DFT-PBEsol run on TiO2 [P42/mnm], rutile-type structure, in shear on (010) along [001], other stresses relaxed (remark: the same calculation in r2SCAN missed its lab check; in r2SCAN an instability sets in before the peak) finished: ideal shear strength (first peak of the true stress) = 27.8 GPa
DFT-PBEsol run on germanium [Fd-3m, no. 227], ordered As-for-Ge substitution (1 per 16 Ge sites), electrically neutral F-43m cell of Ge15As, shear loading along [11-2] on (111), fully relaxed apart from the imposed shear (remark: not checked against measurements; earlier instabilities weren't tested) finished: ideal shear strength (first peak of the true stress) = 3.96 GPa, engineering shear strain at the peak stress = 28 %, change in the ideal shear strength from the pure host's = -16.4 %